DFT results

## ScCd3 in P63/mmc, r2SCAN structure
r2SCAN results
areal ballistic conductance for transport normal to the (0001) plane: 0.539 ×10¹⁵ S/m²
areal ballistic conductance for transport normal to the (10-10) plane: 0.500 ×10¹⁵ S/m²
areal ballistic conductance for transport normal to the (11-20) plane: 0.510 ×10¹⁵ S/m²
areal ballistic conductance for transport normal to the (10-11) plane: 0.536 ×10¹⁵ S/m²

## La2Zn3Ge6 in Cmcm, r2SCAN structure, axes c < a < b
HSE06 results
areal ballistic conductance for transport normal to the (111) plane: 0.187 ×10¹⁵ S/m²

## TiRh3 in Pm-3m, r2SCAN structure
PBEsol results
areal ballistic conductance for transport normal to the (001) plane: 1.09 ×10¹⁵ S/m²
areal ballistic conductance for transport normal to the (110) plane: 1.07 ×10¹⁵ S/m²
areal ballistic conductance for transport normal to the (111) plane: 1.08 ×10¹⁵ S/m²

## Lu2Pt in Pnma, r2SCAN structure, axes b < a < c
PBEsol results
areal ballistic conductance for transport normal to the (001) plane: 0.345 ×10¹⁵ S/m²
areal ballistic conductance for transport normal to the (100) plane: 0.238 ×10¹⁵ S/m²
areal ballistic conductance for transport normal to the (010) plane: 0.447 ×10¹⁵ S/m²
areal ballistic conductance for transport normal to the (110) plane: 0.393 ×10¹⁵ S/m²
areal ballistic conductance for transport normal to the (101) plane: 0.274 ×10¹⁵ S/m²
areal ballistic conductance for transport normal to the (011) plane: 0.418 ×10¹⁵ S/m²

## Rh3LuB2 in P6/mmm, #191
LAK results
remark: not checked against measurements
areal ballistic conductance for transport normal to the (0001) plane: 0.978 ×10¹⁵ S/m²
areal ballistic conductance for transport normal to the (10-10) plane: 0.320 ×10¹⁵ S/m²
areal ballistic conductance for transport normal to the (11-20) plane: 0.325 ×10¹⁵ S/m²
areal ballistic conductance for transport normal to the (10-11) plane: 0.834 ×10¹⁵ S/m²
mean ballistic G/A, averaged over all planes: 0.596 ×10¹⁵ S/m²

## 9R lithium in R-3m, #166
LAK results
remark: not checked against measurements
areal ballistic conductance for transport normal to the (0001) plane: 0.786 ×10¹⁵ S/m²
areal ballistic conductance for transport normal to the (10-10) plane: 0.752 ×10¹⁵ S/m²
areal ballistic conductance for transport normal to the (11-20) plane: 0.777 ×10¹⁵ S/m²
areal ballistic conductance for transport normal to the (10-11) plane: 0.752 ×10¹⁵ S/m²
mean ballistic G/A, averaged over all planes: 0.759 ×10¹⁵ S/m²

## Bi4Ba3Li4 in Immm, #71, r2SCAN-optimized geometry with lattice parameters a < b < c
PBEsol results
remark: without dispersion, so weakly bound layers or chains may lie too far apart
areal ballistic conductance for transport normal to the (111) plane: 0.109 ×10¹⁵ S/m²

## BiSnK2 in Pbcm, #57, r2SCAN-optimized geometry with lattice parameters c < a < b
r2SCAN results
remark: without dispersion, so weakly bound layers or chains may lie too far apart
areal ballistic conductance for transport normal to the (111) plane: 0.117 ×10¹⁵ S/m²

## Ru2LuSi2 in I4/mmm, #139, structure optimized with r2SCAN
r2SCAN results
areal ballistic conductance for transport normal to the (001) plane: 0.667 ×10¹⁵ S/m²
areal ballistic conductance for transport normal to the (100) plane: 0.531 ×10¹⁵ S/m²
areal ballistic conductance for transport normal to the (110) plane: 0.499 ×10¹⁵ S/m²
areal ballistic conductance for transport normal to the (101) plane: 0.558 ×10¹⁵ S/m²
areal ballistic conductance for transport normal to the (111) plane: 0.505 ×10¹⁵ S/m²

## Al3Ru2 in I4/mmm, #139
LAK results
remark: not checked against measurements
areal ballistic conductance for transport normal to the (001) plane: 0.285 ×10¹⁵ S/m²
areal ballistic conductance for transport normal to the (100) plane: 0.485 ×10¹⁵ S/m²
areal ballistic conductance for transport normal to the (110) plane: 0.510 ×10¹⁵ S/m²
areal ballistic conductance for transport normal to the (101) plane: 0.478 ×10¹⁵ S/m²
areal ballistic conductance for transport normal to the (111) plane: 0.507 ×10¹⁵ S/m²
mean ballistic G/A, averaged over all planes: 0.439 ×10¹⁵ S/m²

## Hf3P2 in Pnma, r2SCAN structure, axes b < c < a
r2SCAN+SOC results
areal ballistic conductance for transport normal to the (111) plane: 0.233 ×10¹⁵ S/m²

## SnNi2Mg in Fm-3m, #225, structure optimized with r2SCAN
LAK results
areal ballistic conductance for transport normal to the (001) plane: 0.892 ×10¹⁵ S/m²
areal ballistic conductance for transport normal to the (110) plane: 0.909 ×10¹⁵ S/m²
areal ballistic conductance for transport normal to the (111) plane: 0.934 ×10¹⁵ S/m²

## Sn5Sr3 in Cmcm, #63, r²SCAN meta-GGA geometry, axes labelled c, a, b from longest to shortest
r2SCAN+SOC results
areal ballistic conductance for transport normal to the (001) plane: 0.241 ×10¹⁵ S/m²
areal ballistic conductance for transport normal to the (100) plane: 0.168 ×10¹⁵ S/m²
areal ballistic conductance for transport normal to the (010) plane: 0.234 ×10¹⁵ S/m²
areal ballistic conductance for transport normal to the (110) plane: 0.229 ×10¹⁵ S/m²
areal ballistic conductance for transport normal to the (101) plane: 0.200 ×10¹⁵ S/m²
areal ballistic conductance for transport normal to the (011) plane: 0.244 ×10¹⁵ S/m²

## alpha-HgNa, r2SCAN-optimized geometry with lattice parameters c < a < b
LAK results
areal ballistic conductance for transport normal to the (111) plane: 0.467 ×10¹⁵ S/m²

## Ru3LuB2 in P6/mmm, #191
HSE06 results
remark: not checked against measurements; the lattice has imaginary phonons at 295 K in one or more functionals; this method has a lower state, which isn't used
areal ballistic conductance for transport normal to the (0001) plane: 0.892 ×10¹⁵ S/m²
areal ballistic conductance for transport normal to the (10-10) plane: 0.624 ×10¹⁵ S/m²
areal ballistic conductance for transport normal to the (11-20) plane: 0.636 ×10¹⁵ S/m²
areal ballistic conductance for transport normal to the (10-11) plane: 0.817 ×10¹⁵ S/m²
mean ballistic G/A, averaged over all planes: 0.725 ×10¹⁵ S/m²

## CdZr2 in I4/mmm, #139, structure optimized with r2SCAN
r2SCAN+SOC results
areal ballistic conductance for transport normal to the (001) plane: 0.438 ×10¹⁵ S/m²
areal ballistic conductance for transport normal to the (100) plane: 0.598 ×10¹⁵ S/m²
areal ballistic conductance for transport normal to the (110) plane: 0.623 ×10¹⁵ S/m²
areal ballistic conductance for transport normal to the (101) plane: 0.597 ×10¹⁵ S/m²
areal ballistic conductance for transport normal to the (111) plane: 0.624 ×10¹⁵ S/m²